When a magnesium substitutional on indium in Ag$_{2}$InAlSe$_{4}$ (space group I$\bar{4}$, tetragonal) (at the defect's most favorable μ limit) is calculated with r2SCAN+rVV10 with HSE06 band edges, the formation energy with Fermi level in mid gap is 0.34 eV.
When a silicon monovacancy in Ba$_{13}$Sn$_{8}$Si$_{6}$As$_{22}$ (space group I$\bar{4}$2m, tetragonal) (Wyckoff position 4d (0, 0.5, 0.25), growth conditions most favorable for the defect) is calculated with r2SCAN+rVV10 with HSE06 band edges (remark: further charges may be stable), the formation energy with Fermi level in mid gap is 1.78 eV.
We ran r2SCAN with HSE06 band edges on a tin substitutional on antimony in CuPdSbS$_{3}$ (space group P2$_{1}$2$_{1}$2$_{1}$, orthorhombic) (at the defect's most favorable μ limit) (remark: further charges may be stable) and found that its formation energy with Fermi level in mid gap is 0.37 eV.
We ran r2SCAN+rVV10 with HSE06 band edges on a selenium substitutional on sulfur in niobium trisulfide (NbS$_{3}$) (space group P2$_{1}$/c, monoclinic) (crystallographic site 4e at (0.38, 0.16, 0.59), synthesis conditions most favoring the defect) and found that its formation energy with Fermi level in mid gap is 0.19 eV.
We ran r2SCAN with HSE06 band edges on a phosphorus monovacancy in orthorhombic cadmium diphosphide (4a site at x = 0.01, y = 0.73, z = 0.15, growth conditions giving the lowest defect formation energy) and found that its formation energy with Fermi level in mid gap is 1.98 eV.
When a thulium substitutional on bismuth in α-bismuth(III) telluride (at the defect's most favorable μ limit) is calculated with r2SCAN+rVV10 with HSE06 band edges, the formation energy with Fermi level in mid gap is 0.06 eV.
When interstitial Cu in sulvanite Cu3VS4 (space group P-43m) (in the growth that favours it most) is calculated with r2SCAN with HSE06 band edges, the formation energy with Fermi level in mid gap is 0.74 eV.
When a titanium monovacancy in TiSi$_{2}$O$_{6}$ (space group C2/c, monoclinic) (at the defect's most favorable μ limit) is calculated with r2SCAN with HSE06 band edges (remark: further charges may be stable), the formation energy with Fermi level in mid gap is 6.01 eV.
When an oxygen monovacancy in delafossite silver aluminum oxide (space group R$\bar{3}$m, rhombohedral) (in equilibrium with the host's decomposition products) is calculated with r2SCAN with HSE06 band edges (remark: further charges may be stable), the formation energy with Fermi level in mid gap is 3.80 eV.
When oxygen on the fluorine site in SrVO$_{2}$(SeO$_{3}$)F (space group Pbca, orthorhombic) (at the defect's most favorable μ limit) is calculated with r2SCAN with HSE06 band edges, the formation energy with Fermi level in mid gap is 1.13 eV.
We ran r2SCAN with HSE06 band edges on O vacancy in HfTiO4 (space group P-1) (site 2i at 0.29 0.04 0.38, in the growth that favours it most) (remark: further charges may be stable) and found that its formation energy with Fermi level in mid gap is -0.55 eV.
We ran r2SCAN+rVV10 with HSE06 band edges on selenium on the tellurium site in Ba$_{2}$GeTe$_{2}$Se$_{2}$ (space group P2$_{1}$/m, monoclinic) (crystallographic site 2e at (0.61, 0.25, 0.4), synthesis conditions most favoring the defect) and found that its formation energy with Fermi level in mid gap is -0.03 eV.
When a rhenium substitutional on molybdenum in WMoS$_{4}$ (space group P$\bar{3}$m1, trigonal) (at the defect's most favorable μ limit) is calculated with r2SCAN+rVV10 with HSE06 band edges, the formation energy with Fermi level in mid gap is 0.79 eV.
When Li on Zn's site in MgZn4S5 (space group P3m1) (site 1a at 0 0 0.8, in the growth that favours it most) is calculated with r2SCAN with HSE06 band edges (remark: further charges may be stable), the formation energy with Fermi level in mid gap is -0.18 eV.
We ran r2SCAN with HSE06 band edges on a nitrogen substitutional on oxygen in calcium metavanadate (CaV$_{2}$O$_{6}$) (space group C2/m, monoclinic) (4i site at (0.25, 0, 0.4), under the growth conditions most favorable for the defect) (remark: further charges may be stable) and found that its formation energy with Fermi level in mid gap is 4.03 eV.
When a carbon substitutional on nitrogen in Zn$_{4}$P$_{6}$ON$_{12}$ (space group I$\bar{4}$3m, cubic) (in equilibrium with the host's decomposition products) is calculated with r2SCAN with HSE06 band edges, the formation energy with Fermi level in mid gap is 2.41 eV.
We ran r2SCAN with HSE06 band edges on the point defect Va_{Ge} in kesterite Ag₂ZnGeS₄ (at the allowed chemical potentials that minimize its formation energy) (remark: further charges may be stable) and found that its formation energy with Fermi level in mid gap is 2.46 eV.
When hydrogen in an interstitial position in CaIn$_{2}$P$_{2}$ (space group P6$_{3}$/mmc, hexagonal) (at the defect's most favorable μ limit) is calculated with r2SCAN with HSE06 band edges (remark: further charges may be stable), the formation energy with Fermi level in mid gap is 1.77 eV.
We ran r2SCAN with HSE06 band edges on interstitial V in Mg2VN3 (space group Cmc21) (in the growth that favours it most) (remark: further charges may be stable) and found that its formation energy with Fermi level in mid gap is 2.02 eV.
When a sulfur monovacancy in Cd$_{5}$Se$_{4}$S (space group P3m1, trigonal) (1b site at fractional coordinates 1/3, 2/3, 0.02, optimal growth conditions for forming this defect) is calculated with r2SCAN+rVV10 with HSE06 band edges (remark: further charges may be stable), the formation energy with Fermi level in mid gap is 1.06 eV.
We ran r2SCAN with HSE06 band edges on a nickel substitutional on zinc in LaZnPO (space group P4/nmm, tetragonal) (at the defect's most favorable μ limit) (remark: further charges may be stable) and found that its formation energy with Fermi level in mid gap is 0.88 eV.
We ran r2SCAN with HSE06 band edges on a sulfur self-interstitial in Rb$_{2}$Ag$_{4}$S$_{3}$ (space group C2/m, monoclinic) (at the defect's most favorable μ limit) (remark: further charges may be stable) and found that its formation energy with Fermi level in mid gap is 0.92 eV.
We ran r2SCAN with HSE06 band edges on Ag vacancy in AgBiCr2O8 (space group I-4) (in equilibrium with the phases into which the crystal would decompose) (remark: further charges may be stable; By its imaginary polar vibration the perfect crystal would distort at 0 K, and these numbers are for the undistorted form) and found that its formation energy with Fermi level in mid gap is 1.23 eV.
When Se on P's site in BaGe2P2 (space group P42mc) (in the growth that favours it most) is calculated with r2SCAN with HSE06 band edges, the formation energy with Fermi level in mid gap is 1.32 eV.
When a sodium substitutional on calcium in Li$_{4}$Ca(BO$_{3}$)$_{2}$ (space group Pnnm, orthorhombic) (at the defect's most favorable μ limit) is calculated with r2SCAN with HSE06 band edges (remark: further charges may be stable), the formation energy with Fermi level in mid gap is -0.48 eV.
When F on O's site in Hf3TiO8 (space group I-42m) (site 8i at 0.21 0.21 0.16, in the growth that favours it most) is calculated with r2SCAN with HSE06 band edges (remark: further charges may be stable), the formation energy with Fermi level in mid gap is -0.94 eV.
We ran r2SCAN with HSE06 band edges on a fluorine monovacancy in ReO3-type scandium trifluoride (at the defect's most favorable μ limit) and found that its formation energy with Fermi level in mid gap is -1.45 eV.
When interstitial H in MgCd3Te4 (space group P-43m) (in the growth that favours it most) is calculated with r2SCAN+rVV10 with HSE06 band edges, the formation energy with Fermi level in mid gap is 2.08 eV.
When a magnesium substitutional on copper in Cu$_{2}$ZnSnSeS$_{3}$ (space group P1, triclinic) (1a site at x = 0.21, y = 0.74, z = 0.47, growth conditions giving the lowest defect formation energy) is calculated with r2SCAN with HSE06 band edges, the formation energy with Fermi level in mid gap is 0.58 eV.
We ran r2SCAN+rVV10 with HSE06 band edges on an oxygen substitutional on arsenic in zincblende indium(III) arsenide (at the defect's most favorable μ limit) (remark: further charges may be stable) and found that its formation energy with Fermi level in mid gap is 1.45 eV.
We ran r2SCAN+rVV10 with HSE06 band edges on interstitial H in Ag2CdSiSe4 (space group I-42m) (in the growth that favours it most) and found that its formation energy with Fermi level in mid gap is 1.46 eV.
When Cl on O's site in xenotime YPO4 (space group I41/amd) (in the growth that favours it most) is calculated with r2SCAN with HSE06 band edges, the formation energy with Fermi level in mid gap is 2.96 eV.